DFT-PBE gives KInSe2 (potassium indium selenide) (space group I-42d, no. 122) (-2% biaxial strain in the (001) plane) a reciprocal of the direction-averaged inverse hole effective mass of 0.729 m_e, a strain energy of 2.627 meV/atom and a mean in-plane stress σ_∥ (positive = tensile) of -0.583 GPa.